Calculated properties

At the GGA-PBEsol level, CSe2 (P42/mnm) (at 3 GPa, started as P41212) (remark: doubtful: it includes the strain energy of another functional's geometry) shows an enthalpy relative to the P42/mnm phase of 0.34 meV per atom.